Relaxed structures from a DFT study of interstitial Cu at the (11-22) twin boundary in WC-type TaN

They can include metastable forms and reference structures, such as a clean host or a free molecule. Learned potentials proposed many of the starting structures, and made any amorphous part.

A periodic cell (CuN104Ta104), relaxed in r2SCAN with the first 24 atoms held:
209
Lattice="5.0862 8.2328 0 -5.0862 8.2328 0 0 0 28.5734" pbc="T T T"
Ta 1.896 4.995 0.975
N -2.253 6.936 1.042
N 2.833 6.936 1.042
Ta -3.19 9.112 0.975
Ta 1.896 9.111 0.975
N -2.253 11.053 1.042
N 2.833 11.053 1.042
Ta 1.896 13.228 0.975
Ta -0.49 1.99 1.966
Ta -0.49 6.106 1.966
Ta -0.49 10.223 1.966
Ta -0.49 14.339 1.966
Ta 0.49 4.048 26.608
Ta -4.596 8.164 26.608
Ta 0.49 8.165 26.608
Ta 0.49 12.281 26.608
N -2.832 4.878 27.531
N 2.254 4.878 27.531
N -2.832 8.995 27.531
N 2.254 8.995 27.531
Ta -1.896 7.053 27.599
Ta 3.19 7.053 27.599
Ta -1.896 11.17 27.599
Ta 3.19 11.17 27.599
N 0.359 3.983 2.119
N -4.728 8.1 2.12
N 0.359 8.1 2.119
N 0.359 12.216 2.119
N -2.209 5.035 3
N 2.877 5.034 3
Ta -3.064 7.101 3.025
Ta 2.023 7.101 3.025
N -2.209 9.151 3.001
N 2.877 9.151 3
Ta -3.064 11.217 3.025
Ta 2.022 11.217 3.025
N 0.317 1.992 4.047
Ta -0.511 4.056 4.048
N 0.317 6.109 4.045
Ta -0.511 8.174 4.047
Ta 4.576 8.172 4.05
N 0.317 10.226 4.045
Ta -0.51 12.29 4.048
N 0.317 14.342 4.047
Ta -3.06 5.094 5.083
Ta 2.027 5.094 5.082
N -2.218 7.149 5.083
N 2.87 7.147 5.082
Ta -3.06 9.21 5.085
Ta 2.028 9.209 5.083
N -2.218 11.265 5.082
N 2.87 11.263 5.081
Ta -0.524 2.021 6.11
N 0.324 4.081 6.104
Ta -0.526 6.143 6.105
N -4.763 8.196 6.115
N 0.325 8.197 6.106
Ta -0.525 10.259 6.106
N 0.324 12.315 6.105
Ta -0.525 14.373 6.111
N -2.226 5.13 7.133
N 2.864 5.13 7.131
Ta -3.072 7.187 7.141
Ta 2.018 7.183 7.136
N -2.222 9.247 7.139
N 2.869 9.237 7.139
Ta -3.071 11.303 7.137
Ta 2.016 11.299 7.131
N 0.319 2.052 8.164
Ta -0.535 4.113 8.156
N 0.313 6.177 8.156
Ta -0.533 8.235 8.162
Ta 4.556 8.214 8.183
N 0.314 10.283 8.159
Ta -0.522 12.347 8.164
N 0.313 14.4 8.182
Ta -3.086 5.155 9.187
Ta 2.003 5.169 9.191
N -2.237 7.233 9.192
N 2.865 7.211 9.198
Ta -3.067 9.289 9.202
Ta 2.014 9.277 9.19
N -2.226 11.345 9.212
N 2.853 11.339 9.189
N 0.35 12.357 10.129
Ta -0.532 2.09 10.209
N 0.286 4.151 10.205
Ta -0.552 6.206 10.201
N -4.779 8.259 10.227
N 0.295 8.258 10.206
Ta -0.509 10.337 10.233
Ta -0.539 14.364 10.287
N 2.728 5.255 11.244
Ta 1.995 7.257 11.232
N 2.874 9.343 11.247
Ta 1.951 11.381 11.246
N -2.264 5.226 11.256
Ta -3.079 7.298 11.273
N -2.221 9.373 11.285
Ta -3.092 11.43 11.27
N 0.318 2.183 12.136
N 0.285 6.287 12.123
N 0.446 10.195 12.086
N 0.368 14.603 12.221
Ta -0.588 4.147 12.258
Ta -0.487 8.261 12.307
Ta 4.577 8.344 12.301
N 2.884 7.364 13.229
N 2.793 11.535 13.224
Ta 1.698 5.248 13.277
N -2.258 7.464 13.26
Ta 1.969 9.336 13.294
Ta -3.208 9.434 13.323
N -2.466 11.546 13.282
Ta -3.148 5.295 13.389
Cu -0.221 11.25 13.489
Ta -0.717 13.874 13.769
Ta -1.842 3.258 15.249
N 2.357 5.42 15.274
Ta -1.867 7.382 15.275
Ta 3.202 7.498 15.333
N -2.848 9.484 15.348
N 2.275 9.59 15.335
Ta -2.01 11.492 15.28
N -2.697 5.409 15.354
Ta 0.556 6.269 16.245
Ta 0.507 10.405 16.221
Ta 0.561 14.544 16.249
Ta 0.514 2.148 16.278
N -0.306 4.268 16.41
N -0.323 8.402 16.395
N 4.76 8.39 16.431
N -0.355 12.526 16.369
Ta -1.972 5.267 17.325
Ta 3.098 5.285 17.313
N -2.829 7.333 17.305
N 2.226 7.344 17.302
Ta -1.995 9.379 17.321
Ta 3.079 9.414 17.34
N -2.865 11.452 17.324
N 2.23 11.456 17.283
Ta 0.535 4.196 18.348
N -0.292 6.262 18.341
Ta 0.529 8.322 18.336
N -0.305 10.387 18.331
Ta 0.529 12.438 18.32
N -0.3 14.495 18.347
N -0.304 2.146 18.36
Ta -4.556 8.312 18.358
N -2.856 5.217 19.376
N 2.233 5.217 19.376
Ta -2.009 7.269 19.38
Ta 3.072 7.271 19.383
N -2.854 9.333 19.382
N 2.223 9.338 19.383
Ta -2.013 11.387 19.377
Ta 3.069 11.392 19.384
Ta 0.529 2.101 20.41
N -0.317 4.161 20.408
Ta 0.532 6.218 20.403
N -0.316 8.279 20.402
N 4.767 8.276 20.41
Ta 0.528 10.337 20.4
N -0.317 12.393 20.397
Ta 0.531 14.447 20.404
Ta -2.016 5.167 21.435
Ta 3.071 5.166 21.433
N -2.864 7.224 21.435
N 2.222 7.226 21.434
Ta -2.015 9.282 21.434
Ta 3.069 9.284 21.436
N -2.863 11.341 21.434
N 2.22 11.342 21.435
N -0.325 2.055 22.465
Ta 0.524 4.116 22.464
N -0.324 6.172 22.463
Ta -4.562 8.231 22.465
Ta 0.524 8.233 22.462
N -0.325 10.288 22.462
Ta 0.523 12.348 22.462
N -0.324 14.404 22.463
N -2.87 5.115 23.49
N 2.217 5.115 23.489
Ta -2.027 7.177 23.49
Ta 3.058 7.177 23.489
N -2.869 9.231 23.49
N 2.216 9.232 23.489
Ta -2.027 11.294 23.489
Ta 3.058 11.294 23.49
Ta 0.51 2.017 24.525
N -0.317 4.068 24.526
Ta 0.51 6.134 24.525
N -0.317 8.185 24.526
N 4.769 8.184 24.526
Ta 0.51 10.25 24.524
N -0.317 12.301 24.525
Ta 0.51 14.366 24.524
Ta -2.022 5.055 25.549
Ta 3.064 5.054 25.548
Ta -2.022 9.171 25.549
Ta 3.064 9.171 25.549
N -2.877 7.103 25.571
N 2.209 7.103 25.571
N -2.877 11.22 25.571
N 2.209 11.22 25.571
N -0.358 1.932 26.454
N -0.358 6.048 26.454
N -0.358 10.165 26.453
N -0.358 14.281 26.453

A slab (CuN104Ta104), relaxed in r2SCAN with the first 24 atoms held:
209
Lattice="5.0862 8.2328 0 -5.0862 8.2328 0 0 0 39.57" pbc="T T F"
Ta 0.494 4.052 17.817
Ta -4.592 8.169 17.817
Ta 0.494 8.169 17.817
Ta 0.494 12.285 17.817
N -2.828 4.882 18.742
N 2.258 4.882 18.742
N -2.828 8.999 18.742
N 2.258 8.998 18.742
Ta -1.891 7.058 18.809
Ta 3.195 7.058 18.809
Ta -1.891 11.175 18.809
Ta 3.195 11.174 18.809
Ta 1.895 5 20.758
N -2.254 6.94 20.825
N 2.832 6.94 20.825
Ta -3.191 9.116 20.758
Ta 1.895 9.116 20.758
N -2.254 11.057 20.825
N 2.832 11.057 20.825
Ta 1.895 13.233 20.758
Ta -0.491 1.994 21.75
Ta -0.491 6.11 21.75
Ta -0.491 10.227 21.75
Ta -0.491 14.343 21.75
Cu 0.685 4.212 5.774
Ta -1.918 3.229 6.503
N -2.841 5.493 6.525
N 2.217 5.476 6.471
Ta -1.973 7.299 6.535
Ta 3.088 7.287 6.517
N 2.289 9.646 6.493
Ta -2.004 11.344 6.509
N -2.771 9.483 6.551
Ta 0.518 2.106 7.435
Ta 0.46 6.309 7.489
Ta 0.503 10.355 7.458
Ta 0.462 14.476 7.462
N -0.384 4.267 7.636
N 4.716 8.331 7.593
N -0.353 8.35 7.614
N -0.389 12.443 7.577
Ta 3.04 5.24 8.504
Ta -2.049 5.265 8.532
N -2.866 7.315 8.515
N 2.23 7.325 8.502
Ta -2.02 9.354 8.539
Ta 3.064 9.379 8.508
N -2.873 11.412 8.499
N 2.219 11.443 8.492
N -0.32 2.12 9.539
Ta 0.505 4.173 9.544
Ta -4.582 8.285 9.544
N -0.318 10.358 9.545
Ta 0.498 12.402 9.537
N -0.328 14.466 9.533
N -0.327 6.243 9.56
Ta 0.514 8.298 9.56
N -2.88 5.197 10.589
N 2.209 5.195 10.578
Ta -2.033 7.248 10.597
Ta 3.052 7.245 10.581
N -2.879 9.312 10.594
N 2.216 9.316 10.583
Ta -2.035 11.361 10.586
Ta 3.053 11.366 10.583
Ta 0.511 2.081 11.606
N -0.337 4.142 11.609
Ta 0.514 6.199 11.61
N -0.335 8.261 11.617
N 4.749 8.257 11.607
Ta 0.514 10.318 11.608
N -0.339 12.375 11.606
Ta 0.51 14.429 11.604
Ta -2.032 5.15 12.641
Ta 3.055 5.15 12.638
N -2.881 7.208 12.645
N 2.207 7.209 12.641
Ta -2.031 9.268 12.643
Ta 3.056 9.267 12.638
N -2.881 11.325 12.642
N 2.208 11.326 12.64
N -0.337 2.043 13.669
Ta 0.512 4.104 13.669
N -0.336 6.159 13.671
Ta -4.575 8.219 13.669
Ta 0.513 8.221 13.671
N -0.336 10.277 13.671
Ta 0.511 12.337 13.669
N -0.337 14.392 13.668
N -2.879 5.106 14.697
N 2.208 5.107 14.696
Ta -2.036 7.169 14.697
Ta 3.05 7.169 14.696
N -2.879 9.223 14.697
N 2.208 9.223 14.696
Ta -2.036 11.286 14.696
Ta 3.05 11.285 14.696
Ta 0.505 2.012 15.731
N -0.322 4.064 15.733
Ta 0.505 6.129 15.732
N -0.322 8.181 15.734
N 4.764 8.18 15.733
Ta 0.505 10.246 15.731
N -0.322 12.297 15.733
Ta 0.505 14.361 15.731
Ta -2.024 5.053 16.756
Ta 3.062 5.053 16.756
N -2.879 7.103 16.781
N 2.207 7.103 16.78
Ta -2.024 9.17 16.757
Ta 3.062 9.17 16.756
N -2.879 11.22 16.78
N 2.207 11.219 16.78
N -0.358 1.932 17.661
N -0.357 6.049 17.662
N -0.357 10.166 17.662
N -0.358 14.282 17.662
N 0.361 3.99 21.905
N -4.725 8.106 21.905
N 0.361 8.107 21.905
N 0.361 12.223 21.905
N -2.204 5.045 22.787
N 2.882 5.045 22.787
Ta -3.059 7.111 22.811
Ta 2.027 7.111 22.811
N -2.204 9.161 22.787
N 2.882 9.161 22.787
Ta -3.059 11.228 22.811
Ta 2.027 11.228 22.811
N 0.325 2.006 23.834
Ta -0.502 4.07 23.836
N 0.325 6.122 23.834
Ta -0.502 8.187 23.836
Ta 4.584 8.187 23.836
N 0.325 10.239 23.834
Ta -0.502 12.303 23.836
N 0.325 14.355 23.834
Ta -3.047 5.111 24.871
Ta 2.039 5.111 24.871
N -2.205 7.165 24.87
N 2.881 7.165 24.87
Ta -3.047 9.227 24.871
Ta 2.039 9.227 24.871
N -2.205 11.281 24.87
N 2.881 11.281 24.87
Ta -0.509 2.046 25.898
N 0.339 4.101 25.897
Ta -0.509 6.162 25.898
N -4.747 8.218 25.897
N 0.339 8.218 25.897
Ta -0.509 10.279 25.898
N 0.339 12.334 25.897
Ta -0.509 14.395 25.898
N -2.203 5.151 26.924
N 2.883 5.151 26.924
Ta -3.053 7.209 26.927
Ta 2.033 7.209 26.927
N -2.203 9.267 26.924
N 2.883 9.267 26.924
Ta -3.053 11.325 26.927
Ta 2.033 11.325 26.927
N 0.339 2.085 27.957
Ta -0.51 4.141 27.96
N 0.34 6.202 27.957
Ta -0.51 8.257 27.96
Ta 4.576 8.257 27.96
N 0.34 10.318 27.957
Ta -0.51 12.374 27.96
N 0.34 14.434 27.957
Ta -3.049 5.189 28.98
Ta 2.038 5.189 28.98
N -2.208 7.255 28.98
N 2.878 7.255 28.98
Ta -3.049 9.305 28.98
Ta 2.038 9.305 28.98
N -2.208 11.371 28.98
N 2.878 11.371 28.98
Ta -0.502 2.115 30.023
N 0.325 4.18 30.025
Ta -0.502 6.231 30.023
N -4.761 8.296 30.025
N 0.325 8.296 30.025
Ta -0.502 10.348 30.023
N 0.325 12.413 30.025
Ta -0.502 14.464 30.023
Ta -3.048 7.309 31.045
Ta 2.039 7.309 31.045
Ta -3.048 11.426 31.046
Ta 2.039 11.426 31.046
N -2.22 5.258 31.058
N 2.867 5.258 31.058
N -2.22 9.375 31.058
N 2.867 9.375 31.058
N 0.377 2.166 31.965
N 0.377 6.283 31.965
N 0.377 10.399 31.965
N 0.377 14.515 31.965
Ta -0.471 4.2 32.101
Ta -0.471 8.316 32.101
Ta 4.615 8.316 32.101
Ta -0.471 12.433 32.101
Ta -3.099 5.218 33.043
Ta 1.987 5.218 33.043
Ta -3.099 9.334 33.043
Ta 1.987 9.334 33.043
N -2.26 7.541 33.065
N 2.826 7.541 33.065
N -2.26 11.658 33.065
N 2.826 11.658 33.065

A slab (CuN104Ta104), relaxed in r2SCAN with the first 24 atoms held:
209
Lattice="5.0862 8.2328 0 -5.0862 8.2328 0 0 0 39.57" pbc="T T F"
Ta 0.494 4.052 17.817
Ta -4.592 8.169 17.817
Ta 0.494 8.169 17.817
Ta 0.494 12.285 17.817
N -2.828 4.882 18.742
N 2.258 4.882 18.742
N -2.828 8.999 18.742
N 2.258 8.998 18.742
Ta -1.891 7.058 18.809
Ta 3.195 7.058 18.809
Ta -1.891 11.175 18.809
Ta 3.195 11.174 18.809
Ta 1.895 5 20.758
N -2.254 6.94 20.825
N 2.832 6.94 20.825
Ta -3.191 9.116 20.758
Ta 1.895 9.116 20.758
N -2.254 11.057 20.825
N 2.832 11.057 20.825
Ta 1.895 13.233 20.758
Ta -0.491 1.994 21.75
Ta -0.491 6.11 21.75
Ta -0.491 10.227 21.75
Ta -0.491 14.343 21.75
Cu 0.683 12.447 5.774
N -2.869 5.476 6.471
N 2.246 5.492 6.525
Ta -1.999 7.287 6.516
Ta 3.113 7.299 6.535
N -2.798 9.647 6.493
Ta 3.082 11.343 6.509
Ta -1.917 11.464 6.503
N 2.315 9.483 6.551
Ta 0.518 10.338 7.435
Ta 0.503 2.122 7.458
Ta 0.463 6.244 7.462
Ta 0.46 14.542 7.489
N -0.389 4.21 7.577
N -0.37 8.332 7.593
N 4.732 8.35 7.614
N -0.385 12.5 7.637
Ta -2.046 5.24 8.503
Ta 3.037 5.266 8.532
N -2.856 7.325 8.502
N 2.219 7.315 8.515
Ta -2.022 9.38 8.508
Ta 3.066 9.353 8.539
N -2.867 11.444 8.493
N 2.213 11.412 8.499
N -0.318 2.125 9.545
Ta 0.498 4.169 9.537
N -0.328 6.233 9.533
Ta 0.504 8.285 9.544
N -0.32 10.353 9.539
Ta 0.505 12.406 9.544
Ta -4.573 8.298 9.56
N -0.327 14.476 9.56
N -2.877 5.195 10.578
N 2.206 5.197 10.589
Ta -2.034 7.245 10.581
Ta 3.053 7.248 10.597
N -2.87 9.316 10.583
N 2.207 9.312 10.594
Ta -2.034 11.366 10.583
Ta 3.051 11.361 10.586
Ta 0.514 2.085 11.608
N -0.339 4.142 11.606
Ta 0.51 6.197 11.604
N -0.338 8.257 11.607
N 4.751 8.261 11.618
Ta 0.511 10.314 11.606
N -0.337 12.375 11.609
Ta 0.514 14.432 11.61
Ta 3.054 5.15 12.641
Ta -2.031 5.15 12.638
N -2.879 7.209 12.641
N 2.205 7.208 12.645
Ta -2.03 9.267 12.638
Ta 3.055 9.268 12.643
N -2.878 11.326 12.64
N 2.205 11.325 12.642
N -0.336 2.044 13.671
Ta 0.511 4.104 13.669
N -0.337 6.159 13.668
Ta -4.574 8.221 13.671
Ta 0.511 8.219 13.669
N -0.337 10.276 13.669
Ta 0.512 12.336 13.669
N -0.336 14.392 13.671
N -2.878 5.107 14.696
N 2.207 5.106 14.697
Ta -2.036 7.169 14.696
Ta 3.05 7.169 14.697
N -2.878 9.223 14.696
N 2.207 9.223 14.697
Ta -2.036 11.285 14.696
Ta 3.05 11.286 14.696
Ta 0.505 2.013 15.731
N -0.322 4.064 15.733
Ta 0.505 6.129 15.731
N -0.322 8.18 15.733
N 4.764 8.181 15.734
Ta 0.505 10.245 15.731
N -0.322 12.297 15.733
Ta 0.505 14.361 15.732
Ta -2.024 5.053 16.756
Ta 3.062 5.053 16.756
N -2.879 7.103 16.78
N 2.207 7.103 16.781
Ta -2.024 9.17 16.756
Ta 3.062 9.17 16.756
N -2.879 11.219 16.78
N 2.207 11.219 16.78
N -0.357 1.933 17.662
N -0.358 6.049 17.662
N -0.357 10.165 17.661
N -0.357 14.282 17.662
N 0.361 3.99 21.905
N -4.725 8.106 21.905
N 0.361 8.107 21.905
N 0.361 12.223 21.905
N -2.204 5.045 22.787
N 2.882 5.045 22.787
Ta -3.059 7.111 22.811
Ta 2.027 7.111 22.811
N -2.204 9.161 22.787
N 2.882 9.161 22.787
Ta -3.059 11.228 22.811
Ta 2.027 11.228 22.811
N 0.325 2.006 23.834
Ta -0.502 4.07 23.836
N 0.325 6.122 23.834
Ta -0.502 8.187 23.836
Ta 4.584 8.187 23.836
N 0.325 10.239 23.834
Ta -0.502 12.303 23.836
N 0.325 14.355 23.834
Ta -3.047 5.111 24.871
Ta 2.039 5.111 24.871
N -2.205 7.165 24.87
N 2.881 7.165 24.87
Ta -3.047 9.227 24.871
Ta 2.039 9.227 24.871
N -2.205 11.281 24.87
N 2.881 11.281 24.87
Ta -0.509 2.046 25.898
N 0.339 4.101 25.897
Ta -0.509 6.162 25.898
N -4.747 8.218 25.897
N 0.339 8.218 25.897
Ta -0.509 10.279 25.898
N 0.339 12.334 25.897
Ta -0.509 14.395 25.898
N -2.203 5.151 26.924
N 2.883 5.151 26.924
Ta -3.053 7.209 26.927
Ta 2.033 7.209 26.927
N -2.203 9.267 26.924
N 2.883 9.267 26.924
Ta -3.053 11.325 26.927
Ta 2.033 11.325 26.927
N 0.339 2.085 27.957
Ta -0.51 4.141 27.96
N 0.34 6.202 27.957
Ta -0.51 8.257 27.96
Ta 4.576 8.257 27.96
N 0.34 10.318 27.957
Ta -0.51 12.373 27.96
N 0.34 14.434 27.957
Ta -3.049 5.189 28.98
Ta 2.038 5.189 28.98
N -2.208 7.255 28.98
N 2.878 7.255 28.98
Ta -3.049 9.305 28.98
Ta 2.038 9.305 28.98
N -2.208 11.371 28.98
N 2.878 11.371 28.98
Ta -0.502 2.115 30.023
N 0.325 4.18 30.025
Ta -0.502 6.231 30.023
N -4.761 8.296 30.025
N 0.325 8.296 30.025
Ta -0.502 10.348 30.023
N 0.325 12.413 30.025
Ta -0.502 14.464 30.023
Ta -3.048 7.309 31.045
Ta 2.039 7.309 31.045
Ta -3.048 11.426 31.045
Ta 2.039 11.426 31.045
N -2.22 5.258 31.058
N 2.867 5.258 31.058
N -2.22 9.375 31.058
N 2.867 9.375 31.058
N 0.377 2.166 31.965
N 0.377 6.283 31.965
N 0.377 10.399 31.965
N 0.377 14.515 31.965
Ta -0.471 4.2 32.1
Ta -0.471 8.316 32.1
Ta 4.615 8.316 32.1
Ta -0.471 12.433 32.1
Ta -3.099 5.218 33.043
Ta 1.987 5.218 33.043
Ta -3.099 9.334 33.043
Ta 1.987 9.334 33.043
N -2.26 7.541 33.065
N 2.826 7.541 33.065
N -2.26 11.658 33.065
N 2.826 11.658 33.065

A slab (CuN104Ta104), relaxed in r2SCAN with the first 24 atoms held:
209
Lattice="5.0862 8.2328 0 -5.0862 8.2328 0 0 0 39.57" pbc="T T F"
Ta 0.494 4.052 17.817
Ta -4.592 8.169 17.817
Ta 0.494 8.169 17.817
Ta 0.494 12.285 17.817
N -2.828 4.882 18.742
N 2.258 4.882 18.742
N -2.828 8.999 18.742
N 2.258 8.998 18.742
Ta -1.891 7.058 18.809
Ta 3.195 7.058 18.809
Ta -1.891 11.175 18.809
Ta 3.195 11.174 18.809
Ta 1.895 5 20.758
N -2.254 6.94 20.825
N 2.832 6.94 20.825
Ta -3.191 9.116 20.758
Ta 1.895 9.116 20.758
N -2.254 11.057 20.825
N 2.832 11.057 20.825
Ta 1.895 13.233 20.758
Ta -0.491 1.994 21.75
Ta -0.491 6.11 21.75
Ta -0.491 10.227 21.75
Ta -0.491 14.343 21.75
N -2.824 5.482 6.502
N 2.262 5.482 6.502
Ta -1.985 7.275 6.524
Ta 3.101 7.275 6.524
N -2.824 9.599 6.502
N 2.262 9.599 6.502
Ta -1.985 11.391 6.524
Ta 3.101 11.391 6.524
Ta 0.474 2.142 7.467
Ta 0.474 6.258 7.467
Ta 0.474 10.374 7.467
Ta 0.474 14.491 7.467
N -0.374 4.224 7.602
N -0.374 8.34 7.602
N 4.712 8.34 7.602
N -0.374 12.457 7.602
Ta -2.036 5.251 8.522
Ta 3.05 5.251 8.522
N -2.864 7.316 8.509
N 2.222 7.316 8.509
Ta -2.036 9.367 8.522
Ta 3.05 9.367 8.522
N -2.864 11.432 8.509
N 2.222 11.432 8.509
N -0.323 2.122 9.543
Ta 0.505 4.173 9.544
N -0.323 6.238 9.543
Ta -4.581 8.29 9.544
Ta 0.505 8.29 9.544
N -0.323 10.354 9.543
Ta 0.505 12.406 9.544
N -0.323 14.471 9.543
N -2.875 5.197 10.587
N 2.211 5.197 10.587
Ta -2.035 7.247 10.588
Ta 3.051 7.247 10.588
N -2.875 9.313 10.587
N 2.211 9.313 10.587
Ta -2.035 11.363 10.588
Ta 3.051 11.363 10.588
Ta 0.513 2.082 11.607
N -0.337 4.143 11.61
Ta 0.513 6.199 11.607
N -0.337 8.26 11.61
N 4.75 8.26 11.61
Ta 0.513 10.315 11.607
N -0.337 12.376 11.61
Ta 0.513 14.431 11.607
Ta -2.03 5.151 12.64
Ta 3.056 5.151 12.64
N -2.88 7.209 12.643
N 2.206 7.209 12.643
Ta -2.03 9.267 12.64
Ta 3.056 9.267 12.64
N -2.88 11.325 12.643
N 2.206 11.325 12.643
N -0.336 2.043 13.67
Ta 0.512 4.104 13.669
N -0.336 6.159 13.67
Ta -4.574 8.22 13.669
Ta 0.512 8.22 13.669
N -0.336 10.276 13.67
Ta 0.512 12.337 13.669
N -0.336 14.392 13.67
N -2.878 5.107 14.697
N 2.208 5.107 14.697
Ta -2.036 7.169 14.697
Ta 3.05 7.169 14.697
N -2.878 9.223 14.697
N 2.208 9.223 14.697
Ta -2.036 11.286 14.696
Ta 3.05 11.286 14.697
Ta 0.505 2.012 15.731
N -0.322 4.064 15.734
Ta 0.505 6.129 15.731
N -0.322 8.18 15.734
N 4.764 8.18 15.734
Ta 0.505 10.245 15.731
N -0.322 12.297 15.734
Ta 0.505 14.362 15.731
Ta -2.024 5.053 16.756
Ta 3.062 5.053 16.756
N -2.879 7.103 16.781
N 2.207 7.103 16.781
Ta -2.024 9.17 16.756
Ta 3.062 9.17 16.756
N -2.879 11.219 16.78
N 2.207 11.219 16.781
N -0.357 1.932 17.662
N -0.357 6.049 17.662
N -0.357 10.165 17.662
N -0.357 14.282 17.662
N 0.361 3.99 21.906
N -4.725 8.107 21.905
N 0.361 8.107 21.905
N 0.361 12.223 21.905
N -2.204 5.045 22.787
N 2.882 5.045 22.787
Ta -3.059 7.112 22.811
Ta 2.027 7.111 22.811
N -2.204 9.161 22.787
N 2.882 9.161 22.787
Ta -3.059 11.228 22.811
Ta 2.027 11.228 22.81
N 0.325 2.006 23.834
Ta -0.502 4.07 23.836
N 0.325 6.122 23.834
Ta -0.502 8.187 23.835
Ta 4.585 8.187 23.836
N 0.325 10.239 23.833
Ta -0.502 12.304 23.835
N 0.325 14.355 23.834
Ta -3.047 5.112 24.871
Ta 2.039 5.111 24.871
N -2.205 7.165 24.871
N 2.882 7.165 24.87
Ta -3.047 9.227 24.871
Ta 2.039 9.227 24.869
N -2.206 11.282 24.871
N 2.882 11.282 24.87
Ta -0.508 2.045 25.898
N 0.34 4.101 25.898
Ta -0.509 6.162 25.898
N -4.746 8.217 25.899
N 0.339 8.218 25.896
Ta -0.51 10.279 25.896
N 0.339 12.335 25.897
Ta -0.509 14.395 25.898
N -2.202 5.151 26.926
N 2.881 5.152 26.927
Ta -3.052 7.209 26.929
Ta 2.034 7.208 26.926
N -2.204 9.267 26.926
N 2.884 9.267 26.922
Ta -3.053 11.326 26.929
Ta 2.034 11.326 26.924
N 0.338 10.319 27.949
N 0.34 2.083 27.96
Ta -0.508 4.139 27.961
N 0.34 6.201 27.958
Ta -0.512 8.258 27.957
Ta 4.579 8.255 27.963
Ta -0.511 12.377 27.959
N 0.342 14.434 27.961
Ta -3.048 5.187 28.981
Ta 2.036 5.192 28.985
N -2.207 7.253 28.99
N 2.883 7.255 28.978
Ta -3.049 9.304 28.986
Ta 2.036 9.307 28.97
N -2.213 11.374 28.984
N 2.882 11.37 28.973
Ta -0.501 2.111 30.023
N 0.323 4.178 30.028
Ta -0.502 6.232 30.022
N -4.755 8.292 30.035
N 0.329 8.302 30.007
Ta -0.511 10.357 30.007
N 0.32 12.416 30.022
Ta -0.495 14.461 30.03
Ta 2.051 7.324 31.035
Ta 2.022 11.412 31.028
N -2.21 5.238 31.068
N 2.869 5.27 31.075
Ta -3.037 7.299 31.064
N -2.228 9.384 31.065
N 2.869 9.374 31.052
Ta -3.061 11.438 31.059
N 0.387 6.325 31.93
N 0.372 2.157 31.974
N 0.357 10.408 31.953
N 0.392 14.501 31.991
Ta -0.515 4.164 32.132
Ta 4.627 8.303 32.105
Ta -0.457 8.368 32.078
Ta -0.501 12.413 32.109
N 2.844 7.552 33.042
Ta 1.976 9.358 33.032
N 2.773 11.541 33.016
Ta -3.079 5.169 33.058
Ta 1.919 5.289 33.065
N -2.213 7.536 33.096
Ta -3.084 9.346 33.05
N -2.286 11.705 33.074
Cu -0.682 6.271 33.794
